Formula; Space group; Case; Functional; Remark; Result; experiment
ScVS2Se2; P3m1; As on the S site (As_S) (next to 3 V), substitution level 1/8; PBE+D3(BJ); -; electronic density of states near the Fermi level (within about 0.4 eV) 0.520 states/eV per atom; -
Ga3PAsSb (11-20); P3m1; 4.1 Å thick; LDA; doubtful: it includes the strain energy of another functional's geometry; surface formation energy 0.60 J m⁻²; -
Pb2SnI6; P3m1; Bi on the Pb site (Bi_Pb) (site 2 of 2), substitution level 1/8; PBE+D3(BJ); -; "cell length a 4.557 Å; unit cell dimension c 20.77 Å; mean dopant-site bond length (CN = 6) 3.188 Å; change in cell volume per atom 0.327 %"; -
W2MoSi6; Fmmm; (100) surface, 6.8 Å film; r²SCAN; -; surface formation energy 2.38 J m⁻²; -
MgCdSn2O6; R3; -; GGA-PBEsol; -; "cell length a 5.398 Å; unit cell dimension c 14.43 Å"; -
TlSbTe2 (11-20); R-3m; 9.0 Å thick; SevenNet-l3i5 (machine-learned potential); -; surface formation energy 0.15 J m⁻²; -
Nb2SeS3Br4; Cm; sheet, 3-layer-thick film; r2SCAN+D3(BJ); -; average electron effective mass 0.97 m₀; -
ZrSnS4; -; sheet; GGA-PBEsol; -; conduction band minimum below the vacuum level 6.29 eV; -
Al2O3; Pnnm; P substituting for O (2-fold site), 8.33% P; HSE06@PBE; doubtful; computed widest DOS gap near the Fermi level EF 1.926 eV; undoped Al2O3 (α, R-3c): band gap = 8.8 eV (300 K)
Nb3CN2; P6322; -; WC; -; computed band-gap energy 0.00 eV; -
Si5C3; P-43m; Mn on the Si site (Mn_Si) (next to 4 Si), substitution level 1/20; LDA; doubtful: the moment doesn't fit the electron count, so bands are partly filled on this k-mesh; "net spin magnetisation per cell 1.963 μ_B; largest local magnetic moment (spin contribution) 1.925 μ_B"; -
B3 TiC (110); -; 8.4 Å thick; GGA-PBE; -; surface formation energy 1.88 J m⁻²; TiC (Fm-3m): mean surface energy = 1.19 J/m² (face)
AgCuNiSn; Pmn21; (100) surface, 8.9 Å film; GGA-PBE; -; surface formation energy 0.81 J m⁻²; -
ordered W0.5Mo0.5N (100); Imm2; 7.2 Å thick; r2SCAN+rVV10; -; electron work function 4.56 eV; -
LiCoF4 (010); P21/c; 7.2 Å thick; HSE; not the ground state; magnetization M 0.56 μB per atom; -
MgOsO3; R-3c; -; AM05; -; volume 10.3 Å3/atom; -